Simulation summary

When a neutral vacancy on the sulfur sublattice in a sheet of Hf₂S₆Sn (cell size N_atoms = 36) is calculated with HSE06 (remark: doubtful), the VBM depth below vacuum is 6.76 eV.

We ran r2SCAN+rVV10 on the (001) surface of monoclinic LaTaO4 in P21/c (3.8 Å film) and found that its VBM depth below vacuum is 6.16 eV.

When the 4H-CSi(101̄0) surface in P6₃mc (film thickness: 8.0 Å, termination: H) is calculated with r2SCAN, the VBM depth below vacuum is 5.21 eV.

When the (100) surface of KCO2H in Cmcm (11.7 Å film) is calculated with HSE06, the VBM depth below vacuum is 7.93 eV.

When the hexagonal InLaO₃(101̄0) surface in P6₃/mmc (13.2 Å thick layer) is calculated with PBEsol, the VBM depth below vacuum is 5.51 eV.

When the orthorhombic MgO₃Zn₂(1 1 0) surface in C222₁ (8.6 Å thick layer) is calculated with LDA, the VBM depth below vacuum is 6.42 eV.

We ran LDA on the monoclinic HgK₂Te₂(0 1 0) surface in C2/m (10.6 Å thick layer) and found that its VBM depth below vacuum is 4.87 eV.

When the monoclinic Cd₂S₅Zn₃(0 1 0) surface in Cm (7.8 Å thick layer) is calculated with HSE06, the VBM depth below vacuum is 6.70 eV.

When the rhombohedral F₆MoZn(112̄0) surface in R3̄ (7.8 Å thick layer) is calculated with HSE12s (remark: doubtful: the result may owe much to the strain of another method's geometry), the VBM depth below vacuum is 7.57 eV.

We ran HSE06 on the monoclinic AgCdInS₃(0 1 0) surface in Cm (8.1 Å thick layer) and found that its VBM depth below vacuum is 6.43 eV.

When the tetragonal K₂NiO₂(1 1 0) surface in I4/mmm (11.1 Å thick layer) is calculated with PBEsol, the VBM depth below vacuum is 3.94 eV.

We ran r2SCAN on the (001) surface of Pb5S2Se3 in Immm (10.6 Å film) and found that its VBM depth below vacuum is 4.37 eV.

When the (100) surface of AuAsO3 in C2/m (9.7 Å film) is calculated with HISS+SOC, the VBM depth below vacuum is 6.43 eV.

We ran PBEsol on the (110) surface of AuSn4Sb3 in Pmn21 (12.0 Å film) and found that its VBM depth below vacuum is 4.45 eV.

When a sheet of SbAsO3 in P21/c (2 layers) is calculated with LDA, the VBM depth below vacuum is 6.10 eV.

We ran optPBE-vdW on the (001) surface of Ge3Si2 in I41/amd (20.9 Å film, hydrogen-capped) and found that its VBM depth below vacuum is 4.71 eV.

We ran HSE06 on the monoclinic HOSeY(0 1 0) surface in P2₁/m (17.8 Å thick layer) and found that its VBM depth below vacuum is 5.27 eV.

When the monoclinic Ag₂Cu₃F₈(1 1 0) surface in C2/m (10.2 Å thick layer) is calculated with r2SCAN, the VBM depth below vacuum is 6.71 eV.

When the orthorhombic N₃WY(0 1 0) surface in Ama2 (21.7 Å thick layer) is calculated with HSE12, the VBM depth below vacuum is 5.70 eV.

When the tetragonal Ba₂BrInO₃(1 0 0) surface in P4/nmm (8.5 Å thick layer) is calculated with r2SCAN, the VBM depth below vacuum is 5.07 eV.

We ran HSE06 on a two-dimensional (2D) nanosheet of Mo₂SSe₂Te (remark: doubtful) and found that its VBM depth below vacuum is 5.83 eV.

We ran HSEsol on a two-dimensional (2D) nanosheet of monoclinic CoITe in C2/m (thickness of 3 layers) and found that its VBM depth below vacuum is 5.29 eV.

When the orthorhombic BaMgO₂(0 0 1) surface in Pnma (12.0 Å thick layer) is calculated with PBEsol, the VBM depth below vacuum is 4.91 eV.

When the (110) surface of CaBiO2I in Cmcm (5.2 Å film) is calculated with r2SCAN, the VBM depth below vacuum is 5.44 eV.